TiFe2Zn (space group Fm-3m) by DFT (r2SCAN) → magnetization M 0.96 μB per atom
PbTiO2 (space group I-4m2) by r2SCAN+U+rVV10 → formation energy -2.10 eV atom⁻¹
Lu2RuO6 (space group C2/c) by hybrid DFT (HSE06) → atomic volume 12.2 Å³/atom
CuGaO (space group P-3) by DFT (r2SCAN) → formation energy -1.13 eV atom⁻¹